DFT (r2SCAN) gives FeIn2O6Sn (#146) a ΔEf of -1.70 eV/atom. r2SCAN, from the Fermi surface predicts that Zr2CoGa8 (P4/mmm) has a ⟨ħω_p⟩ of 4.96 eV. DFT (r2SCAN) predicts that an Al2C5Li2N10Zn(010) slab (#20) has a surface energy of 0.66 J/m^2. hybrid DFT (HSE06) predicts that Cl3CsFGaO3S (#1) has a calculated energy gap of 6.25 eV.